| Compound | Space group | System | Functional | Remark | Result |
|---|---|---|---|---|---|
| TiSiGe | Pm | - | PET-OMat-S (machine-learned potential) | - | G_VRH 71.55 GPa; Young's modulus (Voigt–Reuss–Hill average) 176.8 GPa; mixing energy relative to TiSi2 and TiGe2 in the Cmcm structure 27.56 meV atom⁻¹; Poisson's ratio (Voigt–Reuss–Hill average) 0.236; longitudinal sound velocity vl (polycrystalline) 6.218 km s⁻¹; transverse elastic wave velocity in the polycrystal 3.656 km s⁻¹ |
| In5N2P3 | Cm | - | SevenNet-l3i5 (machine-learned potential) | - | formation energy per atom 0.0 eV atom⁻¹ |
| ScCoP | P31m | Co_Sc^{0} defect, 27-atom cell, from the pure elements | r²SCAN | - | defect formation enthalpy ΔHf 2.9 eV |
| Sr3AsClBr2 | P4/mmm | Cl_i^{0} defect, 28-atom cell, from the pure elements | PBEsol | - | defect formation enthalpy ΔHf -1.3 eV |
| (311)-oriented alpha-polonium surface | - | 6.0 Å film | r2SCAN+D3(BJ) | doubtful: it includes the strain energy of another functional's geometry | surface energy γ 0.4 J/m² |
| (10-10)-oriented Ti2Rh3Cu surface | P-3m1 | 11.1 Å film | HISS | - | theoretical energy gap 0.0 eV |
| Ca2ScPt7P3 | I-4m2 | Sc_i^{0} defect, 26-atom cell, from the pure elements | SevenNet-l3i5 (machine-learned potential) | - | defect formation enthalpy ΔHf -0.8 eV |
| WRu3Si2 | P4/mmm | Ge_Si defect, 5.56% Ge | r²SCAN | - | unit cell dimension a 2.869 Å; c 9.568 Å; avg. dopant–NN distance (8 neighbors) 2.520 Å; volume change per atom 0.350 % |
| 2H-YCuO2 | P63/mmc | (11-20) surface, 5.3 Å film | HSE06 | - | average nearest-neighbor distance 1.901 Å; z_max − z_min of the slab's atomic positions 3.303 Å; shortest interatomic distance 1.805 Å |
| (001)-oriented Zr2N surface | I4_1/amd | 7.1 Å film | HSE06 | - | DOS near EF (about ±0.2 eV) 0.339 states/eV per atom |
| Mg2LaPt2 | P2/m | - | optPBE-vdW | - | DOS near EF (about ±0.4 eV) 0.540 states/eV per atom |
| Cs3IrH6 | Fm-3m | - | SevenNet-l3i5+D3(BJ) (machine-learned potential) | - | cell volume per atom 18 A^3/atom |
| CaNi4Sb2 | P42/mnm | (100) surface, 11.3 Å film | r2SCAN-L | doubtful: it includes the strain energy of another functional's geometry | surface energy γ 0.9 J/m² |
| melilite-type Sr2CoGe2O7 | - | Co_Sr^{0} defect, 48-atom cell | PBEsol | doubtful | theoretical width of the largest electronic gap close to EF 0.445 eV |
| Mg3La3IrPd2 | P-62m | - | r²SCAN | doubtful: it includes the strain energy of another functional's geometry | formation energy per atom -0.7 eV atom⁻¹ |
| YSc5Ga2O2 | Amm2 | - | HSEsol+SOC | - | DOS near EF (about ±0.4 eV) 0.533 states/eV per atom |